Calculated properties

## stannic sulfide (SnS₂) (Fd3̄m), -1.6% [111] uniaxial strain
DFT-PBEsol results
hole mass (harmonic mean over directions): 0.767 m_e
energy relative to the unstrained cell: 1.586 meV/atom
uniaxial stress, positive in tension: -1.322 GPa

## TiPtS₄ (P3̄m1)
DFT (LDA) results
density of states within about 0.2 eV of the Fermi level: 0.214 states/eV per atom